Computed values

Formula & System & Method & Remark & Result \\
\hline
free-standing (-111) slab of monoclinic (P21/c) HfO2 with 6 cation layers & bare, doped with 1 N for O and 1 F for O per 44 Å² cell, dopants in the second cation layer & one-shot HSE06 on r2SCAN+rVV10 orbitals and geometries & not checked against measurements; the k-mesh can miss a band edge & ionisation energy (face near the dopants) 7.69 eV; ionisation energy (far face) 7.60 eV; electron affinity (face near the dopants) 2.28 eV; electron affinity (far face) 2.19 eV; calculated band gap (counting any surface states) 5.41 eV \\
free-standing (100) slab of monoclinic (P21/c) Hf0.5Zr0.5O2 with 6 cation layers & interleaved Hf and Zr planes, both faces modified with 2 NH-for-O replacement(s) each per 27 Å² cell & HSE06 on r2SCAN+rVV10 geometries & this method missed its lab check; sensitive to the arrangement of H; the k-mesh can miss a band edge & ionisation energy (from the bulk band edge, mean of both faces) 6.81 eV \\
free-standing (100) slab of antipolar orthorhombic (Pbca) ZrO2 with 6 cation layers & Miller indices refer to a 10.1 × 5.3 × 5.1 Å cell, 2×1 supercell, clean surfaces & HSE06 on r2SCAN+rVV10 geometries & not checked against measurements; the k-mesh can miss a band edge & ionisation energy (mean of both faces) 8.65 eV; electron affinity (mean of both faces) 3.55 eV; calculated band gap (counting any surface states) 5.10 eV \\
free-standing rutile (P42/mnm) TiO2(110) slab with 4 cation layers & -2% in-plane biaxial strain, unpassivated & r2SCAN+rVV10 & not checked against measurements; the k-mesh can miss a band edge & ionisation energy (mean of both faces) 7.88 eV; electron affinity (mean of both faces) 5.33 eV; calculated band gap (counting any surface states) 2.54 eV \\
vacuum-separated HfO2 (101) slab containing 6 cation planes and constructed from the tetragonal structure (space group P42/nmc) & bare slab with 2 La replacing surface-layer Hf and 1 oxygen vacancy per 45 Å² in-plane cell, indices in the 3.6 × 3.6 × 5.2 Å basis & r2SCAN+rVV10 & not checked against measurements; the doped film is only metastable; the k-mesh can miss a band edge & ionisation energy (face near the dopants) 6.64 eV; ionisation energy (far face) 7.16 eV; electron affinity (face near the dopants) 2.08 eV; electron affinity (far face) 2.60 eV; calculated band gap (counting any surface states) 4.56 eV \\
free-standing rutile (P42/mnm) SnO2(100) slab with 6 cation layers & -2% in-plane biaxial strain, unpassivated & HSE06 on r2SCAN+rVV10 geometries & not checked against measurements; the k-mesh can miss a band edge & ionisation energy (mean of both faces) 9.30 eV; electron affinity (mean of both faces) 6.03 eV; calculated band gap (counting any surface states) 3.27 eV \\
a free-standing (0001) film of 8 cation layers cut from α (corundum, R-3c) Al2O3 & indexed on a 4.8 × 4.8 × 13.0 Å cell, with 1 × (3 O replaced by 2 N) on each face per 20 Å² cell & one-shot HSE06 on r2SCAN+rVV10 orbitals and geometries & this method missed its lab check; it may have no barrier to the lower form; only metastable; the k-mesh can miss a band edge & ionisation energy (from the bulk band edge, face with the higher vacuum level) 9.61 eV; ionisation energy (from the bulk band edge, face with the lower vacuum level) 8.40 eV \\